First-principles data

With HSE06-D3//r2SCAN+rVV10, we obtain for F₂ on α-cristobalite SiO₂(101) with 4.9 Si-CH₃/nm² (coverage 0.61 per nm², reacted: split into CH3F (with CH3 from the surface, unbound) and F (on Si), 1 F-F bond opened) (remark: not checked against measurements; other products may be lower) a reactive adsorption energy from the gas (negative if exothermic) of -6.35 eV.

Calculations on AlCl₃ adsorption on Si(100)-2×1 with a single F on each atom of every dimer (coverage 0.85 per nm², reacted: split into AlFCl2 (with F from the surface, on F) and Cl (on Si), 1 Al-Cl bond opened) with rev-vdW-DF2//r2SCAN+rVV10 (remark: not checked against measurements; counts from the monomer, though the vapour can be largely dimers; other products may be lower) yield a reactive adsorption energy from the gas (negative if exothermic) of -1.09 eV.

Calculations on WF₆ adsorbed at the bare (001) face of monoclinic HfO₂ (coverage 0.95 per nm², reacted: split into WOF5 (with O from the surface, on Hf) and F (on Hf), 1 W-F bond opened) with RPBE-D3//r2SCAN+rVV10 (remark: not checked against measurements; the surface is metastable, as it has a lower form; other products may be lower) yield a reactive adsorption energy from the gas (negative if exothermic) of -2.97 eV.

With r2SCAN+rVV10, we obtain for dicobalt hexacarbonyl tert-butylacetylene adsorbed on bare Rh(111) (coverage 1.01 per nm², reacted: split into Co2C10H10O4 (on Rh) and 2 × CO (on Rh), 1 C-H and 2 Co-C bonds opened and 1 Co-H bond formed) (remark: this method missed its lab check; other products may be lower) a reactive adsorption energy from the gas (negative if exothermic) of -7.52 eV.

Calculations on SiMe3Cl adsorbed on bare anatase TiO2(101) (coverage 0.86 per nm², reacted: split into SiC3H9 (on O) and Cl (on Ti), 1 Si-Cl bond opened) with rev-vdW-DF2//r2SCAN+rVV10 (remark: not checked against measurements; other products may be lower) yield a reactive adsorption energy from the gas (negative if exothermic) of -1.11 eV.

Calculations on HCHO adsorbed on β-Si3N4(0001) with 6.0 NH2 and 6.0 NH per nm² (coverage 0.67 per nm², reacted: CH4NO (with NH2 from the surface, on Si)) with RPBE-D3//r2SCAN+rVV10 (remark: not checked against measurements; other products may be lower) yield a reactive adsorption energy from the gas (negative if exothermic) of -1.03 eV.

With vdW-DF2, we obtain for bare RuO₂(110) with adsorbed AlMe2Cl (coverage 0.85 per nm², reacted: split into AlCH3Cl (on O and Ru) and CH3 (on O), 1 Al-C bond opened) (remark: the same calculation in r2SCAN+rVV10 missed its lab check; counts from the monomer, though the vapour can be largely dimers; other products may be lower) a reactive adsorption energy from the gas (negative if exothermic) of -3.56 eV.

With vdW-DF2, we obtain for SiH₃(NiPr₂) over Ir(111) partly covered by a (2×2) O adlayer of one-quarter monolayer in fcc threefold hollows (coverage 0.98 per nm², reacted: split into SiC6H14N (on Ir and O), 2 × H (on Ir) and OH (with O from the surface, unbound), 3 Si-H bonds opened) (remark: not checked against measurements; other products may be lower) a reactive adsorption energy from the gas (negative if exothermic) of -3.00 eV.

With RPBE-D3//r2SCAN+rVV10, we obtain for HCl on clean Si₀.₅Ge₀.₅(100)-p(2×2) with buckled dimers (coverage 0.82 per nm², reacted: split into Cl (on Si) and H (on Ge), 1 Cl-H bond opened) (remark: the same calculation in r2SCAN+rVV10 missed its lab check; one random arrangement of the alloy; other products may be lower) a reactive adsorption energy from the gas (negative if exothermic) of -1.98 eV.

Calculations on HCl adsorbed on bare amorphous InGaZnO4 (coverage 0.86 per nm², reacted: split into Cl (on Zn) and H (on O), 1 Cl-H bond opened) with HSE06-D3//r2SCAN+rVV10 (remark: not checked against measurements; one small patch, and a learned potential made the glass; other products may be lower) yield a reactive adsorption energy from the gas (negative if exothermic) of -2.63 eV.

With vdW-DF2, we obtain for PhSH adsorbed on bare Co(0001) (coverage 1.19 per nm², reacted: split into C6H5S (on Co) and H (on Co), 1 S-H bond opened) (remark: the same calculation in r2SCAN+rVV10 missed its lab check; other products may be lower) a reactive adsorption energy from the gas (negative if exothermic) of -1.54 eV.

With r2SCAN+rVV10, we obtain for ZnEt2 adsorbed on bare AlN(10-10) (coverage 0.59 per nm², reacted: split into ZnC2H5 (on N) and C2H5 (on Al), 1 Zn-C bond opened) (remark: not checked against measurements; other products may be lower) a reactive adsorption energy from the gas (negative if exothermic) of -2.83 eV.

With rev-vdW-DF2, we obtain for MoCl₅ on the bare RuAl(110) surface (coverage 1.00 per nm², reacted: split into MoCl4 (on Al and Ru) and Cl (on Al and Ru), 1 Mo-Cl bond opened) (remark: the same calculation in r2SCAN+rVV10 missed its lab check; other products may be lower) a reactive adsorption energy from the gas (negative if exothermic) of -5.30 eV.

With r2SCAN+rVV10, we obtain for Cl₂ on clean W(110) (coverage 0.88 per nm², reacted: split into 2 × Cl (on W), 1 Cl-Cl bond opened) (remark: this method missed its lab check) a reactive adsorption energy from the gas (negative if exothermic) of -6.22 eV.

With rev-vdW-DF2//r2SCAN+rVV10, we obtain for GaMe3 adsorbed on bare Ge(100), with buckled dimers (p(2×2)) (coverage 0.78 per nm², reacted: split into GaC2H6 (on Ge) and CH3 (on Ge), 1 Ga-C bond opened) (remark: the same calculation in r2SCAN+rVV10 missed its lab check; other products may be lower) a reactive adsorption energy from the gas (negative if exothermic) of -1.72 eV.

Calculations on PCl₃ on clean α-Al₂O₃(0001) (coverage 0.73 per nm², reacted: split into P (on O) and 3 × Cl (on Al), 3 P-Cl bonds opened) with rev-vdW-DF2//r2SCAN+rVV10 (remark: not checked against measurements; other products may be lower) yield a reactive adsorption energy from the gas (negative if exothermic) of -4.49 eV.